crystal	space group	system	functional	surface energy per unit area [J m⁻²]
Ca2MgTeO6	P21/c	(11-1) surface	r²SCAN	1.51